DFT results

Ti2CN(0001) surface (#166), half a plane of N termination above Ti by r²SCAN => azimuthally averaged tensile surface stress -1.9 N/m
ZnSe, migration of the Al interstitial, 1+ charge state by HSE => energy barrier for three-dimensional migration 0.86 eV